Simulation summary

## SrAl2O(BO3)2 (space group R32)
r2SCAN, of the electrons alone, at long wavelengths results
birefringence Δn: 0.068
refr. index: 1.538

## magnesium dititanate (space group C2/c)
r2SCAN, of the electrons alone, at long wavelengths results
birefringence Δn: 0.214
refr. index: 2.262
experiment: MgTi2O5 (Cmcm): refractive index = 2.19 (at 589 nm, middle principal value)

## V2Mo2O11 (space group P1)
r2SCAN+U, of the electrons alone, at long wavelengths results
birefringence Δn: 0.550
refr. index: 2.321

## wurtzite beryllium telluride
HSEsol, of the electrons alone, at long wavelengths results
birefringence Δn: 0.034
refr. index: 2.612
experiment: BeTe (F-43m): refractive index = 2.65 (at 589 nm)

## Li5Ti4Nb5SiO25 (space group P1)
r2SCAN, of the electrons alone, at long wavelengths results
birefringence Δn: 0.015
refr. index: 2.179

## hafnium germanate (space group Cmcm)
r2SCANh, of the electrons alone, at long wavelengths results
birefringence Δn: 0.114
refr. index: 1.866

## IrAsS3 (space group Pnma)
HSE06+D3, of the electrons alone, at long wavelengths results
birefringence Δn: 0.339
refr. index: 3.567

## Mg3Be2N3F (space group P21/m)
HSE06, of the electrons alone, at long wavelengths results
birefringence Δn: 0.022
refr. index: 1.966

## ZnTiWO6 (space group P3)
HSE06, of the electrons alone, at long wavelengths results
birefringence Δn: 0.364
refr. index: 2.160

## AlTi3Si3O12N (space group R3)
r2SCAN, of the electrons alone, at long wavelengths results
birefringence Δn: 0.123
refr. index: 2.038

## MnSiP5 (space group P-1)
r2SCAN, of the electrons alone, at long wavelengths results
birefringence Δn: 0.124
refr. index: 4.251

## K2NaPO4 (space group Pnma)
r2SCAN, of the electrons alone, at long wavelengths results
birefringence Δn: 0.013
refr. index: 1.524

## cesium tantalate (space group Pbcm)
PBE0, of the electrons alone, at long wavelengths results
birefringence Δn: 0.033
refr. index: 1.659

## RhSiTe (space group P21/c)
HSEsol, of the electrons alone, at long wavelengths results
birefringence Δn: 0.497
refr. index: 4.206

## barium carbonate (space group R3m)
HSE06, of the electrons alone, at long wavelengths results
birefringence Δn: 0.169
refr. index: 1.628
experiment: BaCO3 (witherite, Pnma): size of the birefringence = 0.148 (at 589 nm, gamma minus alpha), refractive index = 1.6 (powder, pigment, direction-averaged)

## BOF (space group Pca21)
r2SCAN, of the electrons alone, at long wavelengths results
birefringence Δn: 0.092
refr. index: 1.474

## NaScTi2O6 (space group P21/m)
PBE0, of the electrons alone, at long wavelengths results
birefringence Δn: 0.404
refr. index: 1.871

## CdIn3AsSe4 (space group P1)
r2SCAN, of the electrons alone, at long wavelengths results
birefringence Δn: 0.036
refr. index: 2.744

## rubidium niobate (space group Cc)
r2SCAN, of the electrons alone, at long wavelengths results
birefringence Δn: 0.046
refr. index: 2.094

## LaAlTiSnO6 (space group R3)
r2SCANh, of the electrons alone, at long wavelengths results
birefringence Δn: 0.023
refr. index: 2.315

## SrThP2 (space group R-3m)
r2SCAN, of the electrons alone, at long wavelengths results
birefringence Δn: 0.355
refr. index: 3.267

## HgSiO3 (space group R-3)
r2SCAN0, of the electrons alone, at long wavelengths results
birefringence Δn: 0.004
refr. index: 1.632

## YGaAlN3 (space group Cc)
r2SCAN, of the electrons alone, at long wavelengths results
birefringence Δn: 0.028
refr. index: 2.320

## RbAu2PO4 (space group I-42d)
r2SCAN, of the electrons alone, at long wavelengths results
birefringence Δn: 0.083
refr. index: 1.485

## Zn8Si18O41(BO3)2 (space group C2)
r2SCAN, of the electrons alone, at long wavelengths results
birefringence Δn: 0.031
refr. index: 1.548

## Mg3CdTe4 (space group P-4m2)
r2SCAN, of the electrons alone, at long wavelengths results
birefringence Δn: 0.015
refr. index: 2.340

## Mg4BeSi10O25 (space group P2/c)
r2SCAN, of the electrons alone, at long wavelengths results
birefringence Δn: 0.027
refr. index: 1.569

## pyrochlore indium germanate
HSE06, of the electrons alone, at long wavelengths results
birefringence Δn: 0.000
refr. index: 2.015

## CdVO3 (space group P-1)
HSE06, on the structure from r2SCAN+U, of the electrons alone, at long wavelengths results
birefringence Δn: 0.238
refr. index: 2.262

## MgAuInS3 (space group R3m)
HSEsol, of the electrons alone, at long wavelengths results
birefringence Δn: 0.131
refr. index: 2.318

## Ti2GeO6 (space group Pnnm)
r2SCAN, of the electrons alone, at long wavelengths results
birefringence Δn: 0.276
refr. index: 2.411

## MnTiO4 (space group Cmmm)
PBEsol+U, on the structure from r2SCAN+U, of the electrons alone, at long wavelengths results
birefringence Δn: 0.275
refr. index: 3.073